## RuPt3Ni2 (space group P3m1, #156), using the RuCo3Ni2 cell parameters
r²SCAN results
remark: without LO-TO splitting
highest zone-center phonon: 376 cm-1

## ordered IrPTe0.75S0.25 (space group R3, #146), -3% isotropic strain within the (0001) plane
HISS results
calculated band gap: 1.76 eV

## SnGe5Se5Te (space group P3m1, #156), 1.5 GPa
HSE06 results
remark: without LO-TO splitting
highest zone-center phonon: 207 cm-1

## Y2AlC (space group R-3m, #166)
HSE06 results
density of states within about 0.2 eV of the Fermi level: 0.470 states/eV per atom
mean Fermi velocity: 3.592 10⁵ m/s

## MgRh2AgB (space group P4/mmm)
HSE06 results
remark: without LO-TO splitting
highest zone-center phonon: 580 cm-1

## BaIn2Ga2 (space group I4/mmm, #139)
HSEsol+SOC results
density of states within about 0.2 eV of the Fermi level: 0.200 states/eV per atom

## MgRhZn (space group Amm2), +3% biaxial strain in the (100) plane
PET-OMAD-S (machine-learned potential) results
lowest optical phonon at the zone centre (negative if imaginary): 81.04 cm⁻¹

## Sc2CS (space group R3m, #160), (0001) in-plane biaxial strain of +2%, no out-of-plane cell relaxation
PBEsol results
lowest optical phonon at the zone centre (negative if imaginary): 200.2 cm⁻¹

## Tl2NaInF6 (space group I4/m)
LDA results
remark: doubtful: it includes the strain energy of another functional's geometry
formation energy: -2.44 eV/atom

## CsScSe2 (space group C2/c, #15)
optB88-vdW results
hole mass (harmonic mean over directions): 1.389 m_e

## TiTaNb2Mo4 (space group R-3m, #166), using the TiTaW2Mo4 cell parameters
PBEsol results
density of states within about 0.2 eV of the Fermi level: 0.846 states/eV per atom

## BeCd3Se2Te2 (space group C2, #5)
PBEsol results
bulk modulus: 51 GPa

## ordered LuScS2Br0.5Cl1.5 (space group Fmm2, #42)
PET-OMAD-S+D3(BJ) (machine-learned potential) results
formation energy: -2.08 eV/atom

## FeCd2Ag (space group P4/mmm), +3% biaxial strain in the (001) plane
MACE-MPA-0 (machine-learned potential) results
remark: without LO-TO splitting
highest zone-center phonon: 175 cm-1

## Ta3B2 (space group P4/mbm)
SevenNet-0 (machine-learned potential) results
volume: 12.8 Å³/atom

## ordered Ga0.25Al0.75N (space group C2/m, #12)
PET-OMat-S (machine-learned potential) results
volume: 8.7 Å³/atom

## Si4C3Ge (space group I-42m, #121), ε_[110] = +1%, uniaxial
r²SCAN results
lowest optical phonon at the zone centre (negative if imaginary): 225.5 cm⁻¹

## Sc2Zn (space group Cmcm, #63)
LDA results
density of states within about 0.2 eV of the Fermi level: 1.083 states/eV per atom

## HfAgGa (space group Amm2, #38)
MS-B86bl results
volume: 17.7 Å³/atom

## Cu2In4SbPTe4 (space group C222, #21)
PET-MAD-S 1.6 (machine-learned potential) results
remark: without LO-TO splitting
highest zone-center phonon: 297 cm-1

## Ta3ZrW2 (space group P4/mmm, #123), ε_[001] = +3%, uniaxial
r²SCAN results
remark: without LO-TO splitting
highest zone-center phonon: 185 cm-1

## TlInTi2O7 (space group C2, #5)
r²SCAN results
density: 5.635 g/cm³
mean distance to the nearest neighbour: 1.889 Å
lattice constant a: 6.596 Å
lattice constant b: 9.155 Å
lattice constant c: 5.239 Å
β of the conventional cell: 101.0 °

## SrCo3AlGa (space group P6_3/mmc, #194)
SevenNet-0 (machine-learned potential) results
shear modulus (Hill average): 53.66 GPa
Young's modulus (Hill average): 138.7 GPa
highest zone-centre vibration of the computed cell: 386.0 cm⁻¹
energy of mixing from SrCo3Ga2 and SrCo3Al2 in the P6/mmm structure: -2.109 meV/atom
Poisson's ratio (Hill average): 0.293
longitudinal speed of sound in a polycrystal: 5.416 km/s

## Cu2GeS3 (space group Imm2)
HSE06 results
lowest optical phonon at the zone centre (negative if imaginary): 68.98 cm⁻¹

## Ni6GeAs (space group P4/mmm, #123)
rev-vdW-DF2 results
density of states within about 0.2 eV of the Fermi level: 0.638 states/eV per atom

## Hf6AuSn (space group Pm-3, #200)
LDA results
density of states within about 0.4 eV of the Fermi level: 0.840 states/eV per atom

## Rh3In (space group I4/mmm, #139)
HSE06 results
density of states within about 0.2 eV of the Fermi level: 0.417 states/eV per atom
mean Fermi velocity: 3.196 10⁵ m/s

## YLiSe2 (space group P-3m1, #164)
PET-OMat-S+D3(BJ) (machine-learned potential) results
elastic constant C44: 23.36 GPa
Poisson's ratio (Hill average): 0.226
longitudinal speed of sound in a polycrystal: 4.192 km/s
transverse speed of sound in a polycrystal: 2.496 km/s
elastic Debye temperature: 293.0 K

## Na2CrOCl5 (space group Cm)
PBEsol results
formation energy: -1.39 eV/atom

## Y7InO12 (space group Pm, #6)
r²SCAN results
mean distance from the Y site to its first shell of neighbours: 2.376 Å

## PtO2 (space group R-3m)
optPBE-vdW results
volume: 12.7 Å³/atom

## Mg2SiO4 (space group Fd-3m), +3% uniaxial strain along [111], other dimensions held
LDA results
energy relative to the unstrained cell: 8.731 meV/atom
uniaxial stress, positive in tension: 10.72 GPa